{"formula": "TiHgTe2", "sg": "P63/mmc, No. 194", "case": "(0001) slab", "xc": "the study of adsorption in HSE06+D4 (starting from r²SCAN's structures)", "HSE06+D4 adsorption energy of chlorine [eV]": -0.15}
{"formula": "Al5Ga2Sc2", "sg": "P4/mmm, No. 123", "case": "(001) slab", "xc": "the study of adsorption in HSE06+D4 (starting from r²SCAN's structures)", "HSE06+D4 adsorption energy of chlorine [eV]": -1.27}
{"formula": "δ′-dititanium nitride", "case": "(100) slab", "xc": "the study of adsorption in HSE06+D4 (starting from r²SCAN's structures)", "HSE06+D4 adsorption energy of chlorine [eV]": -3.00}
{"formula": "ReW5Si12", "sg": "Cmme, No. 67", "case": "(001) slab", "xc": "the study of adsorption in HSE06+D4 (starting from r²SCAN's structures)", "HSE06+D4 adsorption energy of chlorine [eV]": -1.33}